Crystal & Symmetry & System & Functional & C$_{Q}$(¹¹B) [MHz] & Spin density integrated over the atom's Voronoi cell [electrons] \\
\hline
h-BN & P63/mmc & Mg on B's site next to N on B's site, at the measured lattice, charge 0, spin 1/2, about C1 symmetry, nucleus: B with 3 N at 1.43 to 1.47 Å, 2.45 Å from the atom with the most spin & r²SCAN on HSE06 geometries & 3.49 & 0.007 \\